DFT results

compound, case, theory, result
Mo in the core of a Σ7 (0001) twist GB in hexagonal close-packed Ru, "Ru-site substitution, solute areal density 2.26 nm⁻²", r2SCAN, "d_min(Mo-Ru) 2.64 Å; Bader partial charge on the Mo solute 0.81 e; increase in normal expansion over the pure, solute-free grain boundary 0.02 Å"
RuAl (CsCl prototype) with Ru replaced by Mo at the Σ5 [001](310) STGB, solute coverage 1.18 atoms/nm², r2SCAN, "d_min(Mo-Ru) 2.49 Å; d_min(Mo-Al) 2.53 Å; Bader partial charge on the Mo solute 0.16 e; increase in normal expansion over the pure, solute-free grain boundary 0.03 Å"